With RPBE, we obtain for a neutral Zr interstitial in ZrSn3S8 [R-3m] (24-atom cell, from the pure elements) (remark: doubtful: it includes the strain energy of another functional's geometry) a formation energy of -3.63 eV.
With DFT (PBEsol), we obtain for the neutral Bi self-interstitial (Biᵢ) in NaBi [P4/mmm] (32-atom cell, Bi-rich) a formation energy of 1.99 eV.
Calculations on a neutral vacancy on the Sc sublattice (V_Sc) in Sc₄Co₇Ge₆ [Im3̄m] (34-atom cell, from the pure elements) with PET-OMat-S (machine-learned potential) yield a formation energy of 3.66 eV.
Calculations on a neutral In-on-P antisite (site 1 of 4) in InGa5P6 [Cm] (36-atom cell, from the pure elements) with DFT (PBEsol) yield a formation energy of 3.13 eV.
Calculations on a neutral vacancy on the Mo sublattice (V_Mo) (site 2 of 2) in W₂Mo₂SeTe₇ [P3m1] (36-atom cell, from the pure elements) with SevenNet-l3i5 (machine-learned potential) (remark: doubtful: it includes the strain energy of another functional's geometry) yield a formation energy of 1.84 eV.
With PBE+D3(BJ), we obtain for neutral antisite Ti on the Hf sublattice (Ti_Hf) in Hf₂TiS₆ [P3̄m1] (36-atom cell, from the pure elements) a formation energy of 0.93 eV.
With PET-OMAD-S (machine-learned potential), we obtain for neutral antisite Si on the Pt sublattice (Si_Pt) (next to 2 Ge, 4 Pt and 4 Si) in Pt₂GeSi [Pmc2₁] (32-atom cell, from the pure elements) a formation energy of 2.27 eV.
Calculations on a neutral H interstitial (Hᵢ) in gray antimony (Sb) (32-atom cell, from the pure elements) with DFT (PBEsol) yield a formation energy of 1.02 eV.
With PET-MAD-S 1.6 (machine-learned potential), we obtain for neutral antisite Sc on the Al sublattice (Sc_Al) in MgSc₄CdAl₂ [R3̄m] (32-atom cell, from the pure elements) a formation energy of 1.43 eV.
Calculations on a neutral P vacancy in B2NP [P3m1] (36-atom cell, from the pure elements) with DFT (PBE) (remark: doubtful: it includes the strain energy of another functional's geometry) yield a formation energy of 2.65 eV.
Calculations on a neutral vacancy on the Zn sublattice (V_Zn) in C15 HfZn₂ (24-atom cell, Zn-rich) with PET-OMAD-S (machine-learned potential) yield a formation energy of 1.90 eV.
Calculations on neutral antisite Ge on the Si sublattice (Ge_Si) (site 1 of 2) in GeSi₃O₈ [Cmmm] (48-atom cell, from the pure elements) with DFT (PBE) yield a formation energy of 3.18 eV.
Calculations on neutral antisite Sb on the Te sublattice (Sb_Te) (next to 3 Ga) in Ge₂SbGaTe₅ [P3m1] (36-atom cell, from the pure elements) with optB88-vdW (remark: doubtful: it includes the strain energy of another functional's geometry) yield a formation energy of 0.63 eV.
With MACE-MPA-0 (machine-learned potential), we obtain for the neutral N self-interstitial (Nᵢ) in willemite-II Si₃N₄ [I4̄3d] (28-atom cell, N-rich) a formation energy of 4.59 eV.
With DFT (PBE), we obtain for a neutral vacancy on the O sublattice (V_O) (site 1 of 4) in GeSiO₄ [P2₁] (24-atom cell, from the pure elements) (remark: doubtful: it includes the strain energy of another functional's geometry) a formation energy of 4.71 eV.
With PBE+D3, we obtain for a neutral vacancy on the C sublattice (V_C) (site 1 of 3) in a sheet of PbSi₃C₃Sn (32-atom cell, from the pure elements) (remark: doubtful: it includes the strain energy of another functional's geometry) a formation energy of 2.46 eV.
Calculations on a neutral vacancy on the Ge sublattice (V_Ge) in W₂MoGe₂Si₄ [Fmm2] (27-atom cell, from the pure elements) with r2SCAN+SOC (remark: doubtful: it includes the strain energy of another functional's geometry) yield a formation energy of 1.58 eV.
With PET-OMat-S+D3(BJ) (machine-learned potential), we obtain for a neutral vacancy on the Cu sublattice (V_Cu) in CuGaI₄ [I4̄] (30-atom cell, from the pure elements) a formation energy of 0.22 eV.
Calculations on a neutral vacancy on the O sublattice (v_O) (next to 1 Se and 2 V) in VSeO₄ [P2₁/c] (48-atom cell, from the pure elements) with DFT (r2SCAN) yield a formation energy of 3.69 eV.
With MACE-MPA-0 (machine-learned potential), we obtain for a neutral O interstitial (Oᵢ) in LaRu₃C₂ [P6/mmm] (36-atom cell, from the pure elements) a formation energy of 0.18 eV.
With DFT (LDA), we obtain for a neutral H interstitial (Hᵢ) in Al₂AsSb [R3m] (28-atom cell, from the pure elements) (remark: doubtful: it includes the strain energy of another functional's geometry) a formation energy of 0.95 eV.
With rSCAN, we obtain for a neutral Zr-on-Co antisite in Zr4Co4BiSb3 [P-43m] (24-atom cell, from the pure elements) (remark: doubtful: it includes the strain energy of another functional's geometry) a formation energy of 5.20 eV.
With DFT (LDA), we obtain for a neutral Ge vacancy (site 5 of 8) in Sn3Si5Ge8 [P1] (32-atom cell, from the pure elements) (remark: doubtful: it includes the strain energy of another functional's geometry) a formation energy of 3.07 eV.
With PET-OMat-S (machine-learned potential), we obtain for a neutral vacancy on the Ni sublattice (V_Ni) in MnFeNi [P3m1] (27-atom cell, from the pure elements) a formation energy of 1.90 eV.